First-principles data

formula, space group, case, functional, result
cubic Ti6ZnBi(1 0 0) surface, "Pm-3, #200", "top layer Ti, then Ti2Zn and, on the other side, top layer Ti2Bi, then Ti", r2SCAN, mean surface energy 1.53 J/m²; mean tensile surface stress averaged over directions 1.5 N/m
cubic MnCuSb(1 1 0) surface, "F-43m, #216", "top layer MnCuSb, then MnCuSb", r2SCAN, moment within spheres of topmost atoms (Mn) 4.27 μB